Computed values

When Si-O scission by HOAc (aqueous, SiO₂ modeled as the cluster Si(OH)₂F-OSiH₃) (3 additional explicit H₂O, etchant at 1 mol L⁻¹, associative reaction path) is calculated with PBE0-D3(BJ)/SMD//B3LYP-D4 (remark: this method missed its lab check; the change with temperature is unreliable), the log₁₀(k_TST/s⁻¹) per bond (80 °C, [etchant] = 1 M) is -0.6.

We ran r²SCAN-D4/SMD//B3LYP-D4 on the aqueous oxidation of the Si-H bond of Si(SiH3)2(OH)-H (a cluster model of silicon) by H2O2 (3 further explicit waters, etchant at 1 mol/L, multistep oxidation) (remark: this method missed its lab check; the change with temperature is unreliable) and found that its log₁₀(k_TST/s⁻¹) per bond (80 °C, [etchant] = 1 M) is 0.5.

We ran LC-ωPBE-D3(BJ)/SMD//B3LYP-D4 on the reaction in which H₂O₂ in water oxidizes the silicon–germanium bond of the SiGe model cluster SiH₂F-GeH₃ (microsolvated by 3 additional H2O, c(etchant) = 1 mol/L, oxidation in multiple steps) (remark: this method missed its lab check; the change with temperature is unreliable; ωB97M-V's barriers for Ge and SiGe are far above those from measured etch rates) and found that its log₁₀(k_TST/s⁻¹) per bond (80 °C, [etchant] = 1 M) is -3.9.

We ran r²SCAN-D4/SMD//B3LYP-D4 on Zr-N scission by HF at an oxidized Zr nitride surface (aqueous, cluster model Zr(OH)₃-NH₂) (3 additional explicit waters, etchant concentration 1 mol/L, via initial coordination of the entering group to the metal) (remark: this method missed its lab check; the change with temperature is unreliable; the metal has fewer neighbors than in many solids, so may react far more easily than its film; the metal may hold too few waters; ωB97M-V's barriers on metals are below measured ones) and found that its log₁₀(k_TST/s⁻¹) per bond (80 °C, [etchant] = 1 M) is 6.1.

We ran PBE0-D3(BJ)/SMD//B3LYP-D4 on F⁻-promoted aqueous Si-Si hydrolysis in Si(SiH₃)(OH)₂-SiH₃ (Si cluster model) (3 additional explicit H₂O, etchant at 1 mol L⁻¹, associative reaction path) (remark: this method missed its lab check; the change with temperature is unreliable) and found that its log₁₀(k_TST/s⁻¹) per bond (80 °C, [etchant] = 1 M) is 0.4.

When Hf–O bond cleavage by HCl in the hafnium silicate cluster model Hf(OH)₃-OSi(OH)₃ in aqueous solution (via initial addition of the incoming ligand to the metal, 1 M etchant as a preformed complex, 3 added explicit waters) is calculated with PBE0-D3(BJ)/SMD//B3LYP-D4 (remark: this method missed its lab check; the change with temperature is unreliable; rough, as its top isn't a saddle; the metal has fewer neighbors than in many solids, so may react far more easily than its film; the metal may hold too few waters; ωB97M-V's barriers on metals are below measured ones; forms with a further bridge, which can be much lower, were left out), the log10(k_Eyring/s⁻¹) per bond at 80 °C with 1 mol/L pre-associated etchant is 3.3.

We ran r²SCAN-D4/SMD//B3LYP-D4 on H₂PO₄⁻-assisted hydrolysis of the Si–N bond in Si(NHSiH₃)₃-NH₂ (a silicon nitride cluster model) in aqueous solution (3 additional explicit H₂O, etchant at 1 mol L⁻¹, associative reaction path) (remark: this method missed its lab check; the change with temperature is unreliable; ωB97M-V's Si-N barriers are far below those from measured etch rates) and found that its log₁₀(k_TST/s⁻¹) per bond (80 °C, [etchant] = 1 M) is 5.6 and its log₁₀(k_TST/s⁻¹) per bond (160 °C, [etchant] = 1 M) is 5.3.

We ran r²SCAN-D4/SMD//B3LYP-D4 on the reaction in which Br₂ in water oxidizes the germanium–sulfur bond of the GeS₂ model cluster GeH₂(OH)-SGeH₃ (microsolvated by 3 additional H2O, c(etchant) = 1 mol/L, oxidation in multiple steps) (remark: this method missed its lab check; the change with temperature is unreliable; the vibrations don't confirm a saddle; B3LYP-D4 and ωB97M-V disagree, so the saddle may be misplaced) and found that its log₁₀(k_TST/s⁻¹) per bond (80 °C, [etchant] = 1 M) is 6.4.

When the aqueous cleavage of the Ga-P bond of Ga(OH)2(H2O)-PH2 (a cluster model of GaP) by HCl (3 further explicit waters, etchant at 1 mol/L, its parts already together, a path on which the metal first binds the new group) is calculated with DLPNO-CCSD(T)/CBS//B3LYP-D4 plus ωB97M-V/SMD solvation (remark: this method missed its lab check; the change with temperature is unreliable; the metal has fewer neighbors than in many solids, so may react far more easily than its film; the metal may hold too few waters; ωB97M-V's barriers on metals are below measured ones), the log10(k_Eyring/s⁻¹) per bond at 80 °C with 1 mol/L pre-associated etchant is 1.7.

We ran r²SCAN-D4/SMD//B3LYP-D4 on the aqueous cleavage of the Si-N bond of SiF3-N(SiH3)2 (a cluster model of silicon nitride) by NH2OH (by its O) (3 additional explicit H₂O, etchant at 1 mol L⁻¹, associative reaction path) (remark: this method missed its lab check; the change with temperature is unreliable; ωB97M-V's Si-N barriers are far below those from measured etch rates) and found that its log₁₀(k_TST/s⁻¹) per bond (80 °C, [etchant] = 1 M) is 4.1.

We ran r²SCAN-D4/SMD//B3LYP-D4 on the aqueous reaction Si(CH₃)₃-OSiH₃ + H2O (Si–O cleavage, low-k organosilicate cluster model) (in neat water with 3 additional explicit waters, direct route without adduct formation) (remark: this method missed its lab check; the change with temperature is unreliable) and found that its decadic logarithm of the Eyring–Polanyi rate per bond in s⁻¹ at 80 °C in neat water is -9.1 and its decadic logarithm of the Eyring–Polanyi rate per bond in s⁻¹ at 160 °C in neat water is -6.6.

When the silicon nitride wet-etch step in which two HF molecules cleave the Si-N bond of the model cluster Si(OH)₃-NH₂ in water (microsolvated by 3 additional H2O, c(preassociated etchant) = 1 mol/L, associative path) is calculated with PBE0-D3(BJ)/SMD//B3LYP-D4 (remark: this method missed its lab check; the change with temperature is unreliable; ωB97M-V's Si-N barriers are far below those from measured etch rates), the log10(k_Eyring/s⁻¹) per bond at 80 °C with 1 mol/L pre-associated etchant is 10.3.